Computed values

## Ga5Cu2Mg5 (C2/m)
DFT-r2SCAN results
interband contribution to ε_2 at 3 eV: 12
interband contribution to ε_2 at 5 eV: 3.4